amorphous In-Ga-Zn-O (In:Ga:Zn = 3:1:1), metal with a share of the trapped electrons at an O vacancy holding one H (charge -1; with two electrons trapped on metals) by HSE06 on r2SCAN geometries (remark: such values missed their lab check; a learned potential made the glass; most sites may ionize in a larger cell; some sites include a lasting rearrangement of the glass; most sites are probably less stable than at charge +1) → size of the quadrupole coupling C_Q of ⁷¹Ga (mean over 5 sites where that is Ga) 23.3 MHz, size of the quadrupole coupling C_Q of ⁷¹Ga (lowest of 5 sites where that is Ga) 16.9 MHz, size of the quadrupole coupling C_Q of ⁷¹Ga (highest of 5 sites where that is Ga) 36.6 MHz, scatter (1σ) of the size of the quadrupole coupling C_Q of ⁷¹Ga (over 5 sites where that is Ga) 7.9 MHz
amorphous In-Ga-Zn-O (In:Ga:Zn = 1:1:4), nearest metal to an H on metal at interstitial H (charge -1) by LAK on r2SCAN geometries (remark: such values missed their lab check; a learned potential made the glass; some sites include a lasting rearrangement of the glass; most sites probably have a lower form) → size of the quadrupole coupling C_Q of ⁷¹Ga (highest of 4 sites where that is Ga) 28.9 MHz, scatter (1σ) of the size of the quadrupole coupling C_Q of ⁷¹Ga (over 4 sites where that is Ga) 3.7 MHz
a-InGaZnO4 model prepared by cooling at 3 K/ps, nearest metal to an H on metal at an O vacancy holding two H (charge 0) by DFT (r2SCAN) (remark: such values missed their lab check; a learned potential made the glass; some sites include a lasting rearrangement of the glass) → size of the quadrupole coupling C_Q of ⁷¹Ga (mean over 5 sites where that is Ga) 20.5 MHz, size of the quadrupole coupling C_Q of ⁷¹Ga (lowest of 5 sites where that is Ga) 12.2 MHz, size of the quadrupole coupling C_Q of ⁷¹Ga (highest of 5 sites where that is Ga) 32.6 MHz, scatter (1σ) of the size of the quadrupole coupling C_Q of ⁷¹Ga (over 5 sites where that is Ga) 8.3 MHz
amorphous In-Ga-Zn-O (In:Ga:Zn = 1:3:6), nearest metal to an H on metal at an O vacancy holding two H (charge 0) by DFT (r2SCAN) (remark: such values missed their lab check; a learned potential made the glass; some sites include a lasting rearrangement of the glass) → size of the quadrupole coupling C_Q of ⁷¹Ga (mean over 4 sites where that is Ga) 22.9 MHz, size of the quadrupole coupling C_Q of ⁷¹Ga (lowest of 4 sites where that is Ga) 14.4 MHz, size of the quadrupole coupling C_Q of ⁷¹Ga (highest of 4 sites where that is Ga) 30.8 MHz, scatter (1σ) of the size of the quadrupole coupling C_Q of ⁷¹Ga (over 4 sites where that is Ga) 8.4 MHz